Simulation summary

## Na₄TiP₂O₉ (Cmme), +2% [001] uniaxial strain
GGA-PBEsol results
longest distance from P to its first shell of neighbours: 1.577 Å
mean transverse strain: -0.440 %

## Mn2PBr (Cm), +2% uniaxial strain along [100]
GGA-PBE results
longest distance from P to its first shell of neighbours: 2.481 Å
mean transverse strain: -0.525 %

## In₅GaP₆ (Pm), -1.5% [010] uniaxial strain
DFT-LDA results
longest distance from P to its first shell of neighbours: 2.559 Å
mean transverse strain: 0.409 %

## In6P5Sb (Cm), -0.5% uniaxial strain along [100]
GGA-PBEsol results
longest distance from P to its first shell of neighbours: 2.595 Å
mean transverse strain: 0.174 %

## GaAl3P2As2 (Pm), +2.4% uniaxial strain along [001]
GGA-PBEsol results
longest distance from P to its first shell of neighbours: 2.401 Å
mean transverse strain: -0.589 %

## LiPSe₂ (Cc), +1.6% isotropic strain within the (100) plane
GGA-PBE results
longest distance from P to its first shell of neighbours: 2.375 Å
strain normal to the (100) plane: -0.489 %

## InGa5PAs5 (Cm), -1.5% biaxial strain in the (010) plane
GGA-PBE results
longest distance from P to its first shell of neighbours: 2.542 Å
strain normal to the (010) plane: 0.912 %

## Ni2PAs (Amm2), -1.5% biaxial strain in the (001) plane
GGA-PBEsol results
longest distance from P to its first shell of neighbours: 2.362 Å
strain normal to the (001) plane: 1.739 %

## B₄N₃P (Cm), +0.75% isotropic strain within the (001) plane
GGA-PBEsol results
longest distance from P to its first shell of neighbours: 1.865 Å
strain normal to the (001) plane: -0.362 %

## InAuAl₂P₄ (Pmm2), -2.4% [010] uniaxial strain
GGA-PBEsol results
longest distance from P to its first shell of neighbours: 2.555 Å
mean transverse strain: 0.806 %

## MgCuP (Pnma)
GGA-PBEsol results
longest distance from P to its first shell of neighbours: 2.743 Å

## In₂PAs (Pmm2), +4.5% isotropic strain within the (001) plane
GGA-PBEsol results
longest distance from P to its first shell of neighbours: 2.600 Å
strain normal to the (001) plane: -5.241 %